Simulation summary

1. Hg$_{5}$Se$_{4}$S in R3m, #160, (11$\bar{2}$0) surface plane: the study of adsorption in HSE06 (starting from r2SCAN+rVV10's structures) (remark: at this coverage) ΔE_H* (HSE06) 0.43 eV
2. Zr$_{3}$In in Pm$\bar{3}$n, #223, (100) surface plane: the study of adsorption in HSE06 (starting from r2SCAN's structures) ΔE_H* (HSE06) -1.10 eV
3. Ba$_{13}$In$_{14}$OSe$_{12}$ in Cm, #8, (010) surface plane: the study of adsorption in HSE06 (starting from r2SCAN+rVV10's structures) (remark: on one of two sides that nearly tie) ΔE_H* (HSE06) 0.58 eV
4. PtIn in P6$_{3}$/mmc, #194, (11$\bar{2}$0) surface plane: the study of adsorption in HSE06 (starting from r2SCAN's structures) ΔE_H* (HSE06) -0.54 eV, ΔE_S* (HSE06) -0.56 eV, HSE06 adsorption energy difference ΔE_H* − ΔE_S* 0.02 eV
5. Sc$_{4}$GeP$_{3}$ in Pm$\bar{3}$m, #221, (100) surface plane: the study of adsorption in HSE06 (starting from r2SCAN's structures) ΔE_H* (HSE06) -0.51 eV
6. Ti$_{5}$Mo$_{2}$Zn$_{2}$C$_{6}$ in R$\bar{3}$m, #166, (0001) surface plane: the study of adsorption in HSE06 (starting from r2SCAN's structures) ΔE_H* (HSE06) -0.23 eV
7. NiCuBe$_{2}$ in Fm$\bar{3}$m, #225, (110) surface plane: the study of adsorption in HSE06 (starting from r2SCAN's structures) ΔE_H* (HSE06) -0.66 eV, E$_{ads}$ of CH$_{3}$ (HSE06) 0.44 eV, HSE06 adsorption energy difference E$_{ads}$(H) − E$_{ads}$(CH$_{3}$) -1.11 eV
8. HfGe in Cmcm, #63, (001) surface plane: the study of adsorption in HSE06 (starting from r2SCAN's structures) ΔE_H* (HSE06) -0.54 eV, ΔE_N* (HSE06) -1.49 eV, HSE06 adsorption energy difference ΔE_H* − ΔE_N* 0.95 eV
9. V$_{2}$Se$_{9}$ in C2/c, #15, (010) surface plane: the study of adsorption in HSE06 (starting from r2SCAN+rVV10's structures) ΔE_H* (HSE06) 0.90 eV
10. CsCu$_{2}$S$_{2}$ in I4/mmm, #139, (103) surface plane: the study of adsorption in HSE06 (starting from r2SCAN's structures) ΔE_H* (HSE06) -0.53 eV, E$_{ads}$ of CH$_{3}$ (HSE06) 0.43 eV
11. LiZrTiTaC$_{2}$S$_{2}$ in R3m, #160, (0001) surface plane: the study of adsorption in HSE06 (starting from r2SCAN's structures) ΔE_H* (HSE06) 0.81 eV
12. MoAlSi in P3212, (11-21) surface: the study of adsorption in HSE06 (starting from r2SCAN's structures) ΔE_H* (HSE06) -0.58 eV, ΔE_N* (HSE06) -1.00 eV, HSE06 adsorption energy difference ΔE_H* − ΔE_N* 0.42 eV
13. MnAs2O6 in P-31m, (0001) surface, slab: large: the study of adsorption in HSE06 (starting from r2SCAN's structures) ΔE_H* (HSE06) 0.66 eV
14. KBa3Cu8S8 in Pm, (001) surface: the study of adsorption in HSE06 (starting from r2SCAN's structures) ΔE_H* (HSE06) 0.65 eV, E$_{ads}$ of CH$_{3}$ (HSE06) 1.56 eV, HSE06 adsorption energy difference E$_{ads}$(H) − E$_{ads}$(CH$_{3}$) -0.91 eV
15. WAlB in Cmcm, (010) surface: the study of adsorption in HSE06 (starting from r2SCAN's structures) ΔE_H* (HSE06) -0.92 eV, E$_{ads}$ of CO (HSE06) -2.26 eV, HSE06 adsorption energy difference E$_{ads}$(H) − E$_{ads}$(CO) 1.34 eV
16. HfZrC$_{2}$ in P4/mmm, #123, (110) surface plane: the study of adsorption in HSE06 (starting from r2SCAN's structures) ΔE_H* (HSE06) -0.69 eV, ΔE_N* (HSE06) 0.01 eV, HSE06 adsorption energy difference ΔE_H* − ΔE_N* -0.70 eV
17. Nb$_{5}$N$_{6}$ in C2/m, #12, (131) surface plane: the study of adsorption in HSE06 (starting from r2SCAN's structures) ΔE_H* (HSE06) -0.17 eV
18. Na$_{2}$Ca$_{2}$SiTe in R$\bar{3}$m, #166, (11$\bar{2}$0) surface plane, slab: large: the study of adsorption in HSE06 (starting from r2SCAN+rVV10's structures) ΔE_H* (HSE06) -0.33 eV
19. pentacopper silicide in C2/m, #12, (001) surface plane: the study of adsorption in HSE06 (starting from r2SCAN's structures) ΔE_H* (HSE06) 0.02 eV, E$_{ads}$ of CO (HSE06) -0.30 eV, HSE06 adsorption energy difference E$_{ads}$(H) − E$_{ads}$(CO) 0.32 eV
20. LaPd2Ga3 in P6/mmm, (10-10) surface: the study of adsorption in HSE06 (starting from r2SCAN's structures) ΔE_H* (HSE06) -0.48 eV, E$_{ads}$ of CO (HSE06) -0.71 eV, HSE06 adsorption energy difference E$_{ads}$(H) − E$_{ads}$(CO) 0.23 eV
21. CrB-type nickel monoboride, (010) surface plane: the study of adsorption in HSE06 (starting from r2SCAN's structures) ΔE_H* (HSE06) -0.25 eV, E$_{ads}$ of CO (HSE06) -0.90 eV, HSE06 adsorption energy difference E$_{ads}$(H) − E$_{ads}$(CO) 0.65 eV
22. Cu$_{2}$ZnGeTeS$_{3}$ in Cm, #8, (010) surface plane: the study of adsorption in HSE06 (starting from r2SCAN's structures) (remark: at this coverage) ΔE_H* (HSE06) 0.91 eV
23. Sc$_{3}$Hf$_{4}$TaN$_{8}$ in R$\bar{3}$m, #166, (01$\bar{1}$2) surface plane: the study of adsorption in HSE06 (starting from r2SCAN's structures) (remark: on one of two sides that nearly tie) ΔE_H* (HSE06) -0.62 eV, HSE06 adsorption energy difference ΔE_H* − ΔE_N* -0.42 eV
24. Zr$_{15}$WN$_{16}$ in P$\bar{3}$m1, #164, (10$\bar{1}$0) surface plane: the study of adsorption in HSE06 (starting from r2SCAN's structures) (remark: on one of two sides that nearly tie) ΔE_H* (HSE06) -1.05 eV, HSE06 adsorption energy difference ΔE_H* − ΔE_N* 0.36 eV
25. K$_{6}$MnSb$_{5}$S$_{12}$ in C2, #5, (001) surface plane, slab: large: the study of adsorption in HSE06 (starting from r2SCAN+rVV10's structures) ΔE_H* (HSE06) -0.38 eV
26. Sr$_{4}$TcO$_{6}$ in R$\bar{3}$c, #167, (11$\bar{2}$0) surface plane, slab: large: the study of adsorption in HSE06 (starting from r2SCAN's structures) ΔE_H* (HSE06) 0.09 eV
27. Ag$_{5}$Al in P$\bar{6}$2m, #189, (0001) surface plane: the study of adsorption in HSE06 (starting from r2SCAN's structures) ΔE_H* (HSE06) -0.09 eV
28. Ag$_{2}$CdSiTe$_{2}$Se$_{2}$ in C2, #5, (100) surface plane: the study of adsorption in HSE06 (starting from r2SCAN+rVV10's structures) ΔE_H* (HSE06) 1.19 eV
29. SiC in I4cm, (110) surface, slab: large: the study of adsorption in HSE06 (starting from r2SCAN's structures) ΔE_H* (HSE06) -1.90 eV
30. Mg$_{3}$ZnO$_{4}$ in Pm$\bar{3}$m, #221, (110) surface plane: the study of adsorption in HSE06 (starting from r2SCAN's structures) (remark: at this coverage) ΔE_H* (HSE06) 0.93 eV
31. Pd$_{3}$PbSn$_{5}$ in P4/nmm, #129, (001) surface plane: the study of adsorption in HSE06 (starting from r2SCAN's structures) ΔE_H* (HSE06) 0.25 eV, E$_{ads}$ of CO (HSE06) -0.90 eV, HSE06 adsorption energy difference E$_{ads}$(H) − E$_{ads}$(CO) 1.16 eV
32. Zn$_{3}$MoN$_{4}$ in P$\bar{4}$3m, #215, (110) surface plane, slab: large: the study of adsorption in HSE06 (starting from r2SCAN's structures) ΔE_H* (HSE06) -0.31 eV